Computed values

Compound	Functional	Remark	Binding energy of the free neutral atom to the sheet (positive if bound) [eV]
free-standing 2H-MoS2 monolayer with an adsorbed Au atom	rev-vdW-DF2	not checked against measurements	0.91
interstitial Se atom inside a free-standing 2H-WSe2 monolayer at −2% biaxial strain	HSE06	the same atoms are lower as another defect; not checked against measurements	-5.27
isolated W adatom on a freestanding 2H-phase WS2 monolayer biaxially stretched by 2%	r²SCAN+rVV10	the same atoms are lower as another defect; not checked against measurements	2.33